| Formula | System | Method | Remark | Result |
|---|---|---|---|---|
| a-SiO₂ with a surface OH coverage of 4.1 per nm² | bis(ethylcyclopentadienyl)ruthenium adsorbed on a full inhibitor layer of trimethoxy(propyl)silane (bound by Si(nPr)(OMe)3 + H* → SiC5H13O2* + CH4O; 2.8 per nm²), 1.45 nm² cell | transition-state theory on optB88-vdW//r2SCAN+rVV10 | not checked against measurements; one patch of a glass that a learned potential made; the slab has a lower form; with estimated vibrations | Arrhenius activation energy of molecular desorption (250 °C) 0.74 eV; log10 of the rate constant of molecular desorption in s⁻¹ (150 °C) 9.4; log10 of the rate constant of molecular desorption in s⁻¹ (250 °C) 11.1; log10 of the rate constant of molecular desorption in s⁻¹ (350 °C) 12.2 |
| gas-phase reaction Hf(MeCp)(OiPr)3 → Hf(MeCp)(OH)(OiPr)2 + propene | - | ωB97M(2)//PBE0-D3(BJ) | not checked against measurements | reaction enthalpy at 298 K 74.8 kJ/mol |
| near-interfacial V_O defect with one F atom added, a-Al₂O₃ on a-InGaZn₄O₇ | 6.4 Å into the amorphous InGaZn4O7 from interface 1 | r2SCAN meta-GGA | one site in one model; not checked against measurements | binding energy (positive if bound) relative to a free F atom (charge +1 before and after) 5.77 eV; binding energy (positive if bound) relative to a free F atom (Fermi level at the CBM of amorphous InGaZn4O7) 5.42 eV |
| zincblende Al₀.₇₅Sc₀.₂₅N with 8.33% of the cations replaced by Zn and 8.33% of the anions by O | stress-free, one quasi-random Al32Sc12Zn4N44O4 cell | DFT (PBEsol) | the same calculation in HSE06 missed its lab check | computed band gap (counting any defect levels) 2.6 eV |
| aminated m-HfO₂(001) with 3.8 bridging NH₂/nm² and 3.8 bridging OH/nm² | surface N atom (bonded to 3 H and Hf; donating 2 H bonds to O; 0.9 Å above the adsorbate-free surface's top heavy atom) beside reacted acetic acid (split into C2H3O2 (on Hf) and H (on N)), coverage 0.95 per nm² | HSE06 ΔSCF on r2SCAN+rVV10 geometries | its lab check passed, but had no case like this; the surface is metastable, as it has a lower form; other products may be lower | core-level N 1s binding energy (from the vacuum level of the adsorbate-free surface, calibrated to one measured line) 404.34 eV |
| CH₃CHC(a) → CH₂CHC(a) + H(a) on the Ru(101̄1) facet | - | harmonic transition-state theory on r2SCAN+rVV10//rev-vdW-DF2 | the same calculation in rev-vdW-DF2 missed its lab check on barriers | log10 of the forward rate constant in s⁻¹ (200 °C) 11.2; log10 of the forward rate constant in s⁻¹ (300 °C) 11.4; log10 of the forward rate constant in s⁻¹ (400 °C) 11.6; log10 of the backward rate constant in s⁻¹ (300 °C, per site at unit coverages) 5.7 |
| pristine RuAl (110) facet | surface Ru atom (bonded to H, 6 Al and 4 Ru, and to Al of the adsorbate; 0.1 Å above the adsorbate-free surface's top heavy atom; one of 2 alike) beside intact adsorbed AlH3(NMe3), coverage 1.00 per nm² | r2SCAN ΔSCF on r2SCAN+rVV10 geometries | its lab check passed, but had no case like this; partly dissociated, with a bond stretched by over 18%; its calibration, in a metal, may not carry over | core-level Ru 3d5/2 binding energy (from the Fermi level, calibrated to one measured line) 278.99 eV |
| Al(C₂H₅)Cl(ads) on CoAl(110) with Al/Co termination | - | rev-vdW-DF2 | - | net Bader charge on the adsorbate 0.51 e; work function change on adsorption (one adsorbate per 0.91 nm²) -0.26 eV; highest harmonic wavenumber of the adsorbate 2978 cm-1 |
| thermal ALD of Al3Ti on Al-terminated Al3Ti(110) from Ti(N(CH3)2)3Cp, then Al(CH3)3 | doses: 10 Pa for 2 s then 100 Pa for 10 s, with 5 s purges | a mean-field microkinetic model on r2SCAN+rVV10//rev-vdW-DF2 (worse than guessing on published processes) | this model missed its lab check; the model has no sink for the precursor's carbon, so any that stays limits growth; saturation is unsure, as dense layers rebuild the surface; no growth of Al3Ti, with solid AlN favoured; that may be false, as this functional puts deposition too far uphill; the co-reactant alone keeps depositing its own metal; not yet steady | net Al growth per cycle (300 °C) 0.80 atoms/nm²; net Ti growth per cycle (300 °C) 0.00 atoms/nm² |
| bare m-ZrO₂(1̄11) surface | O atom (bonded to C, and to Zr of the surface) of intact adsorbed HCOOH, coverage 0.75 per nm² | r2SCAN+rVV10 | at best metastable, as a reacted form is lower | bond length O-C 1.33 Å; bond length O-Zr (to the surface) 2.09 Å; height above the adsorbate-free surface's top heavy atom 0.8 Å |
| amorphous SiO2 with one OH group to six Si (modelled as Si36O75H6) | reaction Si-O + HF → Si-F + H-O of one molecule with one Si-O bond, at one 1.61 Å bond picked for a low transition state, with the attacked Si bonded to 4 O, and the leaving O to 2 Si at an angle of 130° to the bond | rev-vdW-DF2 on r2SCAN+rVV10 geometries | barely checked against measurements; the glass is a bond-switching model; probably about 0.2 eV too low, to judge by coupled cluster on molecules; the attacked bond doesn't fully break | transition-state energy (relative to the free gas and the empty glass) 0.46 eV; activation barrier (from the molecule's lowest state beside the bond) 0.89 eV |
| gaseous P(SiH3)3 | name: tris(silyl)phosphine | ωB97X-D3(BJ) | - | Hirshfeld charge on the P atom -0.15 e; Hirshfeld charge on each silyl ligand 0.05 e |